DFT results

Crystal; Case; Method; Calculated band-gap energy [eV]; expt.
WC-type ruthenium monoboride; +1% biaxial strain parallel to (101̄0); r2SCAN; 0.00; -
infinite-layer CaCuO₂; -1.6% biaxial strain parallel to (110); MS-PBEl; 0.00; unstrained CaCuO2 (P4/mmm): band gap 1.5 eV